non-crystalline GeSe2, reaction Ge-Se + HCl → Ge-Cl + H-Se of one molecule with one Ge-Se bond, once the molecule has reacted with one 2.44 Å bond between the attacked Ge (bonded to 2 Se) and the leaving Se (bonded to 2 Ge, bond angle 94°), selected for its low transition state
functional: r2SCAN+rVV10
remark: a learned potential made the glass; the attacked bond doesn't fully break
leaving-group distance d(Ge–Se_lg) at the attacked Ge: 2.92 Å
distance between the attacked Ge and the Cl of the molecule: 2.26 Å
internuclear distance r from the transferred H to the Cl of the attacking molecule: 2.88 Å
Se(leaving)–H(transferred) distance: 1.48 Å

non-crystalline GeSe, reaction Ge-Se + NH3 → Ge-NH2 + H-Se of one molecule with one Ge-Se bond, in the product, at one 2.51 Å Ge–Se bond picked for a low product, with the attacked Ge bonded to 3 Se, and the leaving Se to 2 Ge at 101° to the bond
functional: r2SCAN+rVV10
remark: a learned potential made the glass; other bonds change too; the attacked bond doesn't fully break
leaving-group distance d(Ge–Se_lg) at the attacked Ge: 2.86 Å
distance between the attacked Ge and the N of the molecule: 2.14 Å
internuclear distance r from the transferred H to the N of the attacking molecule: 4.11 Å
Se(leaving)–H(transferred) distance: 1.47 Å